Simulation summary

Compound  Symmetry  Functional  Result
LaNiPtGa2  P4/nmm  DFT-r2SCAN  Ni quadrupolar coupling constant CQ (absolute value) 8.11 MHz; Ni NQR frequency ν_NQR (highest line) 4.05 MHz
Sc₂FePdC  P4/mmm  DFT-r2SCAN  real part ε1 of the complex permittivity for 633 nm light 1.6; imaginary dielectric function ε2(633 nm) 14
Ba₃Al₂(HPO₃)₆  R-3  DFT-r2SCAN  calculated smallest valence-to-conduction band separation at the same k-point 6.26 eV
Ta₄Pt₅Zn  P4/mmm  DFT-r2SCAN  L* 82; a* 0.00; b* 5; colour coordinate C* (CIELAB) 5
Co₃TeO₆ (tricobalt tellurate)  C2/c  r²SCAN+U  enthalpy of formation -1.3 eV/atom
Ca₃PbF₂  Cmcm  DFT-r2SCAN  stiffness matrix element C44 29.7 GPa; stiffness matrix element C55 36.9 GPa; stiffness matrix element C66 24.3 GPa
La8Au2In  C2/m  DFT-r2SCAN  on-site magnetic moment m_In -0.07 μB
Cu₂O(AsO₄)  Pc  DFT-r2SCAN  incompressibility 72 GPa